Simulation summary

PET-OMat-S (machine-learned potential) gives tetragonal Sc5P4Se in I4/m, No. 87 an E_form of -1.6 eV atom⁻¹.